First-principles data

We ran HSE06 hybrid DFT on N on O's site in amorphous In-Ga oxide (In:Ga = 1:5) (mean over 6 sites with 3 Ga around the replaced O) (remark: a learned potential made the glass; not checked against measurements, and a related check on crystals missed) and found that its O-vacancy filling reaction energy vs. ½N₂ (q_empty = 0, q_filled = -1, E_F at CBM, favorable below zero) is -0.58 eV.

We ran HISS on Cl-doped amorphous Ga-Zn-O (one Cl_O, Ga:Zn = 2:1) (at an O site with original bond lengths of 1.82 and 1.84 Å (Ga–O) and 1.95 Å (Zn–O)) (remark: a learned potential made the glass; not checked against measurements; one site in one model) and found that its O-vacancy filling reaction energy vs. ½Cl₂ (q_empty = 0, q_filled = +1, E_F at CBM, favorable below zero) is -1.27 eV and its O-vacancy filling reaction energy vs. ½Cl₂ (q_empty = +2, q_filled = +1, E_F at CBM, favorable below zero) is -2.93 eV.

We ran DD-PBE0 on Cl-doped amorphous Ga-Zn-O (one Cl_O, Ga:Zn = 1:2) (averaged across sites) (remark: a learned potential made the glass; not checked against measurements) and found that its O-vacancy filling reaction energy vs. ½Cl₂ (q_empty = 0, q_filled = +1, E_F at CBM, favorable below zero) is -1.25 eV and its O-vacancy filling reaction energy vs. ½Cl₂ (q_empty = +2, q_filled = +1, E_F at CBM, favorable below zero) is -3.15 eV.

We ran HSE06 hybrid DFT on the O-site Cl dopant in amorphous InGaZnO (In/Ga/Zn = 4/2/3) (O site, first coordination shell in the undefected structure: 3 In at 2.05, 2.10, 2.11 Å) (remark: a learned potential made the glass; not checked against measurements; one site in one model; includes a lasting rearrangement of the glass) and found that its O-vacancy filling reaction energy vs. ½Cl₂ (q_empty = 0, q_filled = +1, E_F at CBM, favorable below zero) is -1.68 eV and its O-vacancy filling reaction energy vs. ½Cl₂ (q_empty = +2, q_filled = +1, E_F at CBM, favorable below zero) is -2.12 eV.

We ran HSE06 hybrid DFT on the O-site Cl dopant in amorphous InGaZnO (In/Ga/Zn = 1/3/2) (O site, original bond lengths Ga–O 1.79 Å, Zn–O 1.94 and 2.10 Å, In–O 2.41 Å) (remark: a learned potential made the glass; not checked against measurements; one site in one model; includes a lasting rearrangement of the glass) and found that its O-vacancy filling reaction energy vs. ½Cl₂ (q_empty = 0, q_filled = +1, E_F at CBM, favorable below zero) is -0.29 eV.

When N-doped amorphous Ga-Zn-O (one N_O, Ga:Zn = 1:1) (averaged across sites) is calculated with r2SCAN meta-GGA (remark: a learned potential made the glass; not checked against measurements, and a related check on crystals missed), the O-vacancy filling reaction energy vs. ½N₂ (q_empty = 0, q_filled = -1, E_F at CBM, favorable below zero) is -0.30 eV and the O-vacancy filling reaction energy vs. ½N₂ (q_empty = +2, q_filled = -1, E_F at CBM, favorable below zero) is -1.03 eV.

When Cl-doped amorphous In-Zn-O (one Cl_O, In:Zn = 1:2) (at an O site with original Zn–O bonds of 1.96 and 2.03 Å and In–O bonds of 2.06 and 2.46 Å) is calculated with r2SCAN meta-GGA (remark: a learned potential made the glass; not checked against measurements; one site in one model; includes a lasting rearrangement of the glass), the O-vacancy filling reaction energy vs. ½Cl₂ (q_empty = 0, q_filled = +1, E_F at CBM, favorable below zero) is -2.01 eV.

We ran HSE06 (relaxed in HSE06) on nitrogen substituting for oxygen in amorphous InGaZnO₄ (replacing O at a site with unrelaxed neighbours Ga at 1.92 Å, Zn at 2.00 Å, Ga at 2.11 Å, In at 2.25 Å) (remark: a learned potential made the glass; not checked against measurements, and a related check on crystals missed; one site in one model; includes a lasting rearrangement of the glass) and found that its O-vacancy filling reaction energy vs. ½N₂ (q_empty = 0, q_filled = -1, E_F at CBM, favorable below zero) is -0.63 eV and its O-vacancy filling reaction energy vs. ½N₂ (q_empty = +2, q_filled = -1, E_F at CBM, favorable below zero) is -0.32 eV.